Simulation summary

Crystal, Symmetry, System, Method, Remark, E_m along [010] (no ZPE) [eV], E_m along [010] (incl. r2SCAN ZPE) [eV]
Ni2Si, #62, Cl_{i} diffusion, RPBE on rescaled r2SCAN geometries, "not checked against measurements; the small cell strains the interstitial, raising its energy; the small cell strains the saddle, raising its energy; an unconverged hop may be higher", 0.46, 0.46
IrSi, #62, "Br_{i} diffusion, at the energy minimum Br displaces one Si atom and sits on its lattice site", PBEsol on rescaled r2SCAN geometries, "not checked against measurements; the lowest interstitial has a host atom off its site, which may take a high barrier to reach; the small cell strains the interstitial, raising its energy; the small cell strains the saddle, raising its energy", 1.32, 1.32